DFT results

## Sr2HfTiO6 (#7)
r²SCAN results
total magnetic moment per atom: 0.00 μB/atom

## BaInCl (#166)
r2SCAN+rVV10 results
atomic volume: 34.0 Å3/atom

## OsC2O2I2 (#43)
a learned potential, on a structure that the potential relaxed and DFT didn't results
MLIP-relaxed volume (no DFT relaxation): 21.77 Å3/atom
energy of formation ΔE_f from a machine-learned interatomic potential at the geometry optimized with that potential rather than DFT: -0.573 eV per atom
MLIP energy above competing phases (MLIP-relaxed structure, no DFT relaxation): 61 meV per atom

## Cu2Th3S7 (#173), (0001) facet
r²SCAN results
remark: may be polar
surface energy γ: 0.66 J m-2

## Sr2HfZrS6 (P21/c)
r²SCAN results
shear modulus G: 41 GPa
Young's modulus (Y): 105 GPa

## Li5Zn2N3 (R-3m)
r²SCAN results
enthalpy of formation: -0.43 eV per atom

## Sr3AlN3 (C2/m), (011) surface
r2SCAN+rVV10 results
surface energy γ: 1.04 J m-2

## Ir3Si7 (#229)
r²SCAN results
bulk elastic modulus: 206 GPa